MnAl in #221, In<sub>Mn</sub>, 1 of 16 replaced
functional: HISS
remark: doubtful
net spin moment of the cell: 55.78 μB

CaGa<sub>4</sub>O<sub>7</sub> in #15, Ta<sub>Ca</sub>, 1 of 4 replaced
functional: DFT (PBEsol)
remark: doubtful: the moment doesn't fit the electron count, so bands are partly filled on this k-mesh
net spin moment of the cell: 1.372 μB
largest spin moment on one atom: 0.482 μB

Rb<sub>3</sub>RhH<sub>6</sub> in #225, Sr<sub>Rb</sub> (6-fold site), 1 of 12 replaced
functional: WC
remark: doubtful
net spin moment of the cell: 0.399 μB
largest spin moment on one atom: 0.070 μB

ScGa3Al3N7 in Cm, neutral Al vacancy (site 3 of 3), 42-atom cell
functional: r2SCAN+rVV10
net spin moment of the cell: 3 μB
largest spin moment on one atom: 0.635 μB

Cs<sub>2</sub>LiMnH<sub>6</sub> in #164, O<sub>H</sub>, 8.33% O doping
functional: TASK
net spin moment of the cell: 5 μB
largest spin moment on one atom: 3.059 μB

LuCuO<sub>2</sub> in #166, Zr<sub>Lu</sub>, 1 of 7 replaced
functional: r2SCAN meta-GGA
net spin moment of the cell: 1 μB
largest spin moment on one atom: 0.330 μB

Ba3V2O8 in R-3m, Na substituting for Ba (6-fold site), 1 in 6
functional: r2SCAN meta-GGA
net spin moment of the cell: 1 μB
largest spin moment on one atom: 0.257 μB

ordered MoS<sub>1.25</sub>Se<sub>0.5</sub>Te<sub>0.25</sub> in #156, Cl<sub>S</sub> (site 3 of 5), 1 of 15 replaced
functional: rVV10
remark: doubtful: the moment doesn't fit the electron count, so bands are partly filled on this k-mesh
net spin moment of the cell: 0.680 μB
largest spin moment on one atom: 0.161 μB

Ga3Al5As4Sb4 in P1, Ti substituting for Al (site 1 of 5), 1 in 10
functional: DFT (PBEsol)
remark: doubtful: the moment doesn't fit the electron count, so bands are partly filled on this k-mesh
net spin moment of the cell: 0.832 μB
largest spin moment on one atom: 0.594 μB

monoclinic WO3 in P21/c, Na substituting for W (site 2 of 2), 1 in 8
functional: DFT-LDA
remark: doubtful: the moment doesn't fit the electron count, so bands are partly filled on this k-mesh
net spin moment of the cell: 2.412 μB
largest spin moment on one atom: 1.159 μB

rutile MgF<sub>2</sub> in #136, Bi<sub>Mg</sub>, 1 of 8 replaced
functional: mBJ
net spin moment of the cell: 1 μB

TaCo<sub>2</sub> in #227, Re<sub>Co</sub>, 1 of 16 replaced
functional: SOGGA
remark: doubtful
net spin moment of the cell: 3.767 μB

ReOCl4 in I4, N substituting for O, 1 in 5
functional: rVV10
remark: doubtful: the moment doesn't fit the electron count, so bands are partly filled on this k-mesh
net spin moment of the cell: 3.825 μB
largest spin moment on one atom: 0.378 μB

K2NiF4-type Ca<sub>2</sub>SiO<sub>4</sub> in #139, Mo<sub>Si</sub>, 1 of 5 replaced
functional: AK13
net spin moment of the cell: 2 μB
largest spin moment on one atom: 1.728 μB

MgGa<sub>2</sub>SnN<sub>4</sub> in #121, In<sub>Sn</sub>, 1 of 4 replaced
functional: TM
remark: doubtful
net spin moment of the cell: 0.377 μB
largest spin moment on one atom: 0.071 μB

Ag<sub>3</sub>TeSe<sub>3</sub>Br in #160, P<sub>Se</sub>, 1 of 12 replaced
functional: rev-vdW-DF2
net spin moment of the cell: 0.994 μB
largest spin moment on one atom: 0.202 μB

Li<sub>2</sub>CuO<sub>2</sub> in #12, Cd<sub>Li</sub>, 1 of 12 replaced
functional: PBEsol+U
remark: doubtful: the moment doesn't fit the electron count, so bands are partly filled on this k-mesh
net spin moment of the cell: 4.325 μB
largest spin moment on one atom: 0.586 μB

Ru<sub>2</sub>Ir<sub>9</sub>Co in #123, Rh<sub>Co</sub>, 1 of 4 replaced
functional: r2SCAN meta-GGA
remark: doubtful
net spin moment of the cell: 5.675 μB
largest spin moment on one atom: 1.957 μB

Cs<sub>2</sub>BaCd<sub>2</sub>Se<sub>4</sub> in #12, Cl<sub>Se</sub> (3-fold site), 1 of 12 replaced
functional: MS1
net spin moment of the cell: 0.999 μB
largest spin moment on one atom: 0.138 μB

RuIr<sub>3</sub> in #139, Co<sub>Ru</sub>, 1 of 8 replaced
functional: DFT (PBEsol)
remark: doubtful
net spin moment of the cell: 1.91 μB

O<sub>2</sub>I in #14, neutral V<sub>I</sub> (4-fold site), supercell of 24 atoms
functional: r2SCAN+D3(BJ)
net spin moment of the cell: 1 μB
largest spin moment on one atom: 0.256 μB

HgZn<sub>5</sub>S<sub>3</sub>Te<sub>3</sub> in #156, neutral Zn<sub>Te</sub> (site 2 of 3), supercell of 36 atoms
functional: r2SCAN meta-GGA
remark: doubtful: the moment doesn't fit the electron count, so bands are partly filled on this k-mesh
net spin moment of the cell: 1.336 μB
largest spin moment on one atom: 0.138 μB

low quartz (SiO<sub>2</sub>), Na<sub>Si</sub>, 16.7% Na doping
functional: PBEsol+SOC
remark: doubtful: the cell's symmetry or starting geometry may have kept it from a lower structure
net spin moment of the cell: 3 μB
largest spin moment on one atom: 0.607 μB

FeSi2 in Cmce, Cl substituting for Fe (site 2 of 2), 1 in 16
functional: DFT (PBEsol)
net spin moment of the cell: 0.932 μB
largest spin moment on one atom: 0.197 μB

Ba<sub>3</sub>SiO<sub>5</sub> in #140, Ni<sub>Si</sub>, 1 of 4 replaced
functional: DSH
net spin moment of the cell: 4 μB

elpasolite-type K2LiFeF6 in Fm-3m, neutral Li vacancy, 40-atom cell
functional: TASK
net spin moment of the cell: 19 μB
largest spin moment on one atom: 4.361 μB

KNaSmTaO5 in P4/nmm, Ag substituting for Na, 1 in 4
functional: HSE06 hybrid DFT
net spin moment of the cell: 20 μB
largest spin moment on one atom: 4.937 μB

KLi<sub>2</sub>F<sub>3</sub> in #139, neutral V<sub>F</sub> (4-fold site), supercell of 54 atoms
functional: r2SCAN meta-GGA
net spin moment of the cell: 1 μB
largest spin moment on one atom: 0.019 μB

Ba<sub>2</sub>NiOsO<sub>6</sub> in #225, S<sub>O</sub>, 1 of 24 replaced
functional: sX-LDA
remark: doubtful
net spin moment of the cell: 12 μB
largest spin moment on one atom: 2.194 μB

SeS in #1, Cl<sub>Se</sub> (site 1 of 3), 1 of 12 replaced
functional: rVV10
net spin moment of the cell: 1 μB
largest spin moment on one atom: 0.311 μB

ordered K<sub>0.25</sub>Li<sub>0.75</sub>TaO<sub>3</sub> in #204, Ge<sub>Ta</sub>, 1 of 8 replaced
functional: r2SCAN meta-GGA
net spin moment of the cell: 1 μB
largest spin moment on one atom: 0.111 μB

Sr<sub>4</sub>RuGaO<sub>8</sub> in #65, neutral V<sub>Sr</sub> (site 2 of 2), supercell of 28 atoms
functional: r2SCAN meta-GGA
remark: not the ground state
net spin moment of the cell: 4 μB
largest spin moment on one atom: 1.331 μB